First-principles data

Crystal; Space group; System; Method; Remark; Result
oxygen vacancy near the interface of silicon (001) with Si4O5N2; -; 0.3 Å into the amorphous Si4O5N2 from interface 1, total charge 0, reaction: Si-Si + H2O → Si-OH + H-Si; hybrid DFT (HSE06); "one path at one site in one model; an end point may not be fully relaxed; the path dips below its start; not checked against measurements"; E_IS relative to neutral site + H2O(g) 1.24 eV
single Au adatom on suspended single-layer 1H-MoS2 containing one S vacancy in its upper face, at 6% biaxial tension; -; -; r2SCAN+rVV10; this method missed its lab check; "depth of the deepest binding site below the free-atom energy (positive if bound) 3.92 eV; energy change on moving one Au atom from the bulk to its most stable site -0.10 eV; energy at the most stable site relative to an adatom on the pristine sheet -2.81 eV"
the reaction 2 Co(iPr-amd)2(g) + 9 Al(CH3)3(g) + 3/2 H2(g) → Co2Al9(s) + 10 CH3CHCH2(g) + 8 HCN(g) + 21 CH4(g); -; iPr-amd: N,N'-diisopropylacetamidinate; rev-vdW-DF2; this method missed its lab check, putting depositions too far uphill; "ΔE_rxn (electronic) 1.71 eV; Δ_rG at 200 °C, p_i = 1 bar for every gas -15.89 eV; Δ_rG at 300 °C, p_i = 1 bar for every gas -19.30 eV; Δ_rG at 400 °C, p_i = 1 bar for every gas -22.64 eV"
In-Ga-O in the amorphous phase (In:Ga at. ratio 1:5); -; "O atom (bonded to 3 Ga; 3.86 Å from the defect) at an O vacancy holding one H (charge +1; as H on metal; the missing O was bonded to 3 Ga; nearest metals Ga at 1.8 Å, Ga at 2.2 Å, Ga at 2.3 Å, Ga at 2.8 Å and Ga at 3.4 Å)"; HSE06 on r2SCAN geometries; "such values missed their lab check; a learned potential made the glass"; nuclear quadrupole coupling constant C_Q of ¹⁷O 3.65 MHz
reaction 3 IrCp(CO)2(g) + 5/2 SiH2Cl2(g) → Ir3Si(s) + 3 CpH(g) + 3/2 SiCl2(g) + 6 CO(g) + 2 HCl(g); -; -; RPBE//rev-vdW-DF2; this method missed its lab check, putting depositions too far uphill; "ΔE_rxn (electronic) 5.69 eV; Δ_rG at 200 °C, p_i = 1 bar for every gas 0.61 eV; Δ_rG at 300 °C, p_i = 1 bar for every gas -0.38 eV; Δ_rG at 400 °C, p_i = 1 bar for every gas -1.35 eV"
N segregated at the Σ9 (114)[1-10] symmetric tilt grain boundary in fcc Rh; -; solute coverage of one atom per 1.23 nm²; DFT (PBEsol); the same calculation in r2SCAN missed its lab check; solute trapping energy at the most stable trap site relative to an interstitial site in bulk Rh, negative if trapped -1.08 eV
bcc Mo Σ3(111)[1-10] STGB (interstitial N at the boundary); -; one nitrogen atom for every 0.17 nm² of grain boundary, elongated normal to it at 0 K with transverse dimensions constrained, 30-site bicrystal of least width 4.5 Å, boundaries separated by 14 Å, strain based on the clean bicrystal's length, positive values tensile; DFT (PBEsol); "not fully relaxed; a rearranged structure's, as it has already given way in part"; "normal stress σ_n (ε = 21.75%) 25.7 GPa; normal stress σ_n (ε = 22.5%) 24.8 GPa; normal stress σ_n (ε = 24%) 26.0 GPa"
reactant complex of the gas-phase ligand exchange CoCp(CO)2 + AlH3 → CoH(CO)2 + AlH2Cp; -; 2S+1 = 1; ωB97X-D3(BJ); -; "entropy change from the isolated reactants at 298 K and 1 bar -159.8 J/(mol K); r_Co–Al (extra reactant–reactant bond) 2.61 Å; order of the additional cobalt-aluminum bond between the two reacting species from Mayer analysis 0.29; net Hirshfeld charge on the first reactant moiety 0.33 e"
2H-molybdenum disulfide; P63/mmc; Er replacing Mo; G0W0@r2SCAN + r2SCAN+rVV10 relaxation energies; "a charge may not be stable; an unsure finite-size correction; a doubtful quasiparticle; not converged with the cell's size; not checked against measurements; 4f levels left out"; (2-/3-) level relative to the valence band maximum 1.48 eV
gas-phase dissociative electron attachment e⁻ + Si(NHSiMe3) → Si + NHSiMe3⁻; -; -; r2SCAN-D4//ωB97X-D3(BJ); not checked against measurements; thermodynamic threshold (T = 0 K) 2.83 eV
indium gallium zinc oxide (ZnInGaO4); R3m; H interstitial defect, ordered structure, charge state +1, phonon-carrier scattering neglected, defect concentration 1×10²⁰ cm⁻³, directionally averaged; r2SCAN + T-matrix and Boltzmann transport; "this method missed its lab check on dopants that give free carriers; the defect's scattering is probably a little low; the real, disordered material conducts heat much less well; rough, as an atom is too loosely held to be harmonic"; "κ_ph at 300 K for a 20 nm phonon-boundary scattering length 4.87 W m⁻¹ K⁻¹; κ_ph at 300 K for a 100 nm phonon-boundary scattering length 7.88 W m⁻¹ K⁻¹; κ_ph at 300 K for a 1000 nm phonon-boundary scattering length 12.8 W m⁻¹ K⁻¹"
arsenic-doped 3C-SiC (F-43m) with [As_C] = 4.5×10²⁰ cm⁻³ (0.926% of that sublattice); -; periodic charge-neutral doping, pristine r2SCAN lattice constants, SOC not included; DFT (r2SCAN); not checked against measurements; "v_doped/v_undoped (band velocity at the Fermi surface, supercell folding corrected) 1; Fermi-surface spectral weight of the unfolded band 90 %; arsenic admixture in the band at the Fermi energy 1.4 %; band weight on replaced host atom (undoped, at FS) 0.3 %"